Crystal  System  Method  Remark  Electron affinity [eV]
ordered Cd0.5Zn0.5Cl2  nanosheet  PBE  -  3.87
Bi2Te3  nanosheet, +1% uniaxial strain along a shortest lattice vector  HSE06@PBE  -  4.22
ordered Hf0.5Zr0.5Se2  nanosheet, +3% biaxial strain in its plane  PBE  -  5.02
BiSbTe3  nanosheet  PBE0@PBE  doubtful  3.83
SiPS3  nanosheet  PBE  -  4.01
ScSnSbSe4  nanosheet  HSE06  doubtful  3.90
ordered Sn0.5Si0.25Ge0.25Se2  nanosheet, +2.4% biaxial strain in its plane  PW91  -  5.81
SnBi2Te4  nanosheet  LDA  -  4.54
ZrNCl  nanosheet  PBEsol  -  4.75
MoSe2  nanosheet  SCAN  -  3.98
InSbSe3  nanosheet, on the lattice of BiSbSe3  PBEsol  doubtful  4.84
Ga3TeS2  nanosheet, +0.75% uniaxial strain in its plane, at right angles to a shortest lattice vector  PBE  -  4.04
ZrS2  nanosheet, +1% biaxial strain in its plane  PBE  -  5.22
GeSb2Te4  sheet  PBE+D2  doubtful  4.69
Sn3PtS8  nanosheet  WC  -  4.97
CrPCl  sheet  PBE  doubtful  5.53